formula & system & method & remark & result \\
\hline
W diffusion along the coincidence interface of Ir(111) with Si-terminated 3C-SiC(111) & matched at 4:3 surface cells, rotated by 30°, SiC strained by 1.9% and 1.9% & RPBE & the same calculation in r2SCAN missed its lab check; an idealized interface & relative energy of substitutional W, referenced to the most stable W state there 0.00 eV; energy of the W_Ir–V_Ir pair relative to the most stable W state there 1.21 eV \\
grain-boundary diffusion of W in the bcc Mo Σ13 (510)[001] symmetric tilt boundary & - & r2SCAN & this method missed its lab check & relative energy of substitutional W, referenced to the most stable W state there 0.00 eV; energy of the W_Mo–V_Mo pair relative to the most stable W state there 1.25 eV; relative energy of the W interstitial or interstitialcy, referenced to the most stable W state there 1.46 eV \\
W diffusion in bulk Ru & - & RPBE+D4 & the same calculation in r2SCAN missed its lab check & relative energy of substitutional W, referenced to the most stable W state there 0.00 eV; energy of the W_Ru–V_Ru pair relative to the most stable W state there 3.28 eV \\